Simulation summary

vacancy-mediated diffusion of substitutional Ti paired with a vacancy on the Al sublattice along the Σ3 (111)[1-10] symmetric tilt boundary of CsCl-type RhAl by PBEsol (remark: not checked against measurements) → segregation energy from the same defect in bulk RhAl (negative if bound) -1.23 eV